Simulation summary

Crystal  Space group  Method  Highest polar longitudinal frequency [cm-1]
β-Dy<sub>2</sub>B<sub>4</sub>O<sub>9</sub>  -  r2SCAN  1439
SnPtSe<sub>4</sub>  #10  r²SCAN and r²SCAN+rVV10  235
Y<sub>2</sub>SiO<sub>7</sub>C  #2  r2SCAN  1548
PdSb<sub>2</sub>O<sub>6</sub>  #162  r²SCAN and HSE06  695